Calculated properties

rev-vdW-DF2//r²SCAN+rVV10 predicts that bis(ethylcyclopentadienyl)ruthenium adsorbed on a full inhibitor layer of trimethoxy(phenyl)silane (bound by SiPh(OMe)3 → SiC8H11O2* + CH3O*; 1.1 per nm²), less one molecule per cell, on bare TiN(100) surface (1.78 nm² cell) (remark: not checked against measurements) has a molecular adsorption energy (negative if bound) of -1.08 eV.

ωB97M-V//r²SCAN+rVV10 predicts that trimethylaluminium adsorbed on methylated amorphous SiO2 (a model of SiOCH), with 2.8 Si-CH3 and 1.4 OH per nm² (1.45 nm² cell) (remark: not checked against measurements; one patch of a glass that a learned potential made; the slab may have a lower form) has a molecular adsorption energy (negative if bound) of -1.01 eV.

rev-vdW-DF2//r²SCAN+rVV10 predicts that MoO2Cl2 adsorbed on a full inhibitor layer of acetic acid (bound by AcOH + OH* → C2H3O2* + H2O; 4.5 per nm²) on hydroxylated m-ZrO2(-111) surface (4.5 bridging OH/nm²) (1.33 nm² cell) (remark: not checked against measurements; includes a rearrangement of the surface) has a molecular adsorption energy (negative if bound) of -1.36 eV.

ωB97M-V//r²SCAN+rVV10 gives (cyclopentadienyl)tris(dimethylamido)hafnium adsorbed on β-Si3N4(0001) with 6.0 OH and 6.0 NH per nm² (1.50 nm² cell) (remark: not checked against measurements; the slab has a lower form) a molecular adsorption energy (negative if bound) of -0.85 eV.